When YSF (space group No. 186) is calculated with r²SCAN+D4, the volumetric mass density is 4.00 g cm⁻³ and the energy relative to competing phases is 46 meV per atom. As measured, YSF (hexagonal β, P63/mmc) has a density of 3.97 g/cm³ (X-ray density).

When BiRhDy (space group No. 189) is calculated with r²SCAN, the formation energy from the elements is -0.84 eV per atom.